First-principles data

Within HSE, B2 GaRu (relaxed using the r2SCAN functional) is found to have a ⟨vF⟩ of 8.43 ×10⁵ m/s.
Ir2Si [Pnma] (r2SCAN structure, axes b < a < c) was studied in HSE, where its ⟨vF⟩ equals 4.54 ×10⁵ m/s.
Within r2SCAN + spin-orbit coupling, MgGa2 [Pbam] (r2SCAN structure, axes c < a < b) is found to have a ⟨vF⟩ of 8.41 ×10⁵ m/s.
scandium iridium silicide (ScIr3Si7) [R-3c] (relaxed using the r2SCAN functional) was studied in r²SCAN (remark: its Fermi surface is small, so slight doping could change this greatly), where its ⟨vF⟩ equals 3.06 ×10⁵ m/s.
Within r2SCAN + spin-orbit coupling, intermetallic Mg2Au [Pnma] (structure optimized with r2SCAN, axes chosen so that c > a > b) is found to have a ⟨vF⟩ of 10.2 ×10⁵ m/s.
hcp Hf [P63/mmc] (r2SCAN structure) was studied in LAK, where its ⟨vF⟩ equals 5.62 ×10⁵ m/s.
intermetallic Li5Sn2 [R-3m] (relaxed using the r2SCAN functional) was studied in HSE, where its ⟨vF⟩ equals 9.99 ×10⁵ m/s.
filled skutterudite Os4LaP12 (relaxed using the r2SCAN functional) was studied in GGA-PBEsol, where its ⟨vF⟩ equals 2.52 ×10⁵ m/s.